Computed values

vapor-phase conversion of CuCl into CuH(CH$_{3}$O)Cl via CH$_{3}$OH oxidative addition; r²SCAN-D4 on a saddle from the learned potential OrbMol-v2 (remark: not checked against measurements; DFT didn't confirm this saddle); singlet transition-state energy without ZPE relative to the free reactants: 39.4 kJ mol⁻¹
ligand-exchange pathway from WCl$_{6}$ + BH$_{3}$ to WHCl$_{5}$ + BH$_{2}$Cl in the gas phase; r²SCAN-D4 on a saddle from the learned potential OrbMol-v2 (remark: not checked against measurements; DFT didn't confirm this saddle); ΔE$_{el}$(separated reactants → TS) for step 2 of 2 on the singlet potential energy surface: -27.2 kJ mol⁻¹
the gas-phase ligand exchange WH2Cp2 + AlCl3 → WH2CpCl + AlCpCl2; r²SCAN-D4 on a saddle from the learned potential OrbMol-v2 (remark: not checked against measurements; DFT didn't confirm this saddle); ΔE$_{el}$(separated reactants → TS) for step 2 of 2 on the singlet potential energy surface: 108.5 kJ mol⁻¹
gas-phase formation of Ir(SiH$_{3}$)(CO)$_{3}$ and CH$_{3}$CHCH$_{2}$ from Ir(CH$_{2}$CHCH$_{2}$)(CO)$_{3}$ and SiH$_{4}$ by silylation; r²SCAN-D4 on a saddle from the learned potential OrbMol-v2 (remark: not checked against measurements; DFT didn't confirm this saddle); ΔE$_{el}$(separated reactants → TS) for step 1 of 2 on the singlet potential energy surface: 41.4 kJ mol⁻¹
ligand-exchange pathway from SiCl(CH$_{3}$)$_{3}$ + Zn(C$_{2}$H$_{5}$)$_{2}$ to SiCl(CH$_{2}$CH$_{3}$)(CH$_{3}$)$_{2}$ + Zn(C$_{2}$H$_{5}$)(CH$_{3}$) in the gas phase; PBE0-D3(BJ) on a saddle from the learned potential OrbMol-v2 (remark: not checked against measurements; DFT didn't confirm this saddle); singlet transition-state energy without ZPE relative to the free reactants: 156.9 kJ mol⁻¹
the gas-phase protolysis Hf(CH3O)4 + HCl → Hf(CH3O)3Cl + CH3OH; ωB97M-V on a saddle from the learned potential OrbMol-v2 (remark: not checked against measurements; DFT didn't confirm this saddle); singlet transition-state energy without ZPE relative to the free reactants: -25.6 kJ mol⁻¹
the gas-phase abstraction Si2H6 + Br → SiH3SiH2 + HBr; PBE0-D3(BJ) on a saddle from the learned potential OrbMol-v2 (remark: not checked against measurements; DFT didn't confirm this saddle); electronic energy of the doublet transition state relative to the separated reactants: -30.6 kJ mol⁻¹
gas-phase ligand exchange RuCp2 + Al(CH3)3 → Ru(CH3)Cp + Al(CH3)2Cp; PW6B95-D3(BJ) on a saddle from the learned potential OrbMol-v2 (remark: not checked against measurements; DFT didn't confirm this saddle); ΔE$_{el}$(separated reactants → TS) for step 1 of 2 on the singlet potential energy surface: 127.1 kJ mol⁻¹
gas-phase ligand exchange Ir(C2H4)2Cp + Al(CH3)3 → Ir(C2H4)2(CH3) + Al(CH3)2Cp; PW6B95-D3(BJ) on a saddle from the learned potential OrbMol-v2 (remark: not checked against measurements; DFT didn't confirm this saddle); ΔE$_{el}$(separated reactants → TS) for step 1 of 2 on the singlet potential energy surface: 125.9 kJ mol⁻¹
the gas-phase silylation WOCl4 + Si2H6 → WO(SiH3)Cl3 + SiH3Cl; r²SCAN-D4 on a saddle from the learned potential OrbMol-v2 (remark: not checked against measurements; DFT didn't confirm this saddle); singlet transition-state energy without ZPE relative to the free reactants: 113.8 kJ mol⁻¹
gas-phase addition reaction of VOCl$_{3}$ with BH$_{3}$ giving VH(BH$_{2}$O)Cl$_{3}$; PW6B95-D3(BJ) on a saddle from the learned potential OrbMol-v2 (remark: not checked against measurements; DFT didn't confirm this saddle); ΔE$_{el}$(separated reactants → TS) for step 1 of 2 on the singlet potential energy surface: -26.9 kJ mol⁻¹
the gas-phase abstraction NbI5 + H → NbI4 + HI; ωB97M-V on a saddle from the learned potential OrbMol-v2 (remark: not checked against measurements; DFT didn't confirm this saddle); electronic energy of the doublet transition state relative to the separated reactants: 15.3 kJ mol⁻¹
gas-phase insertion Ru(CH3)Cp(CO)2 + SiH2 → Ru(SiH2CH3)Cp(CO)2; PW6B95-D3(BJ) on a saddle from the learned potential OrbMol-v2 (remark: not checked against measurements; DFT didn't confirm this saddle); singlet transition-state energy without ZPE relative to the free reactants: 22.7 kJ mol⁻¹
ligand-exchange pathway from IrF$_{6}$ + SiH$_{2}$Cl$_{2}$ to IrClF$_{5}$ + SiH$_{2}$ClF in the gas phase; r²SCAN-D4 on a saddle from the learned potential OrbMol-v2 (remark: not checked against measurements; DFT didn't confirm this saddle; strong spin-orbit coupling is left out); transition-state electronic energy relative to the separated reactants (quartet path, step 1 of 2): 105.7 kJ/mol
H + RhF$_{6}$ → HF + RhF$_{5}$ (abstraction, gas phase); r²SCAN-D4 on a saddle from the learned potential OrbMol-v2 (remark: not checked against measurements; DFT didn't confirm this saddle); transition-state electronic energy relative to the separated reactants (triplet path): 26.0 kJ/mol
the gas-phase ligand exchange SiH(N(CH3)2)3 + Al(CH3)3 → Si(CH3)(N(CH3)2)3 + AlH(CH3)2; PW6B95-D3(BJ) on a saddle from the learned potential OrbMol-v2 (remark: not checked against measurements; DFT didn't confirm this saddle); singlet transition-state energy without ZPE relative to the free reactants: 29.8 kJ mol⁻¹